DFT results

compound; space group; case; method; remark; result
Sc2AlGaSiO8; Cm; -; r²SCAN; doubtful; orientationally averaged effective hole mass (harmonic average) 2.297 m_0
CuO (101) surface; P4_2/mmc; 10.1 Å slab; GGA-PBEsol; -; specific surface energy 0.76 J/m^2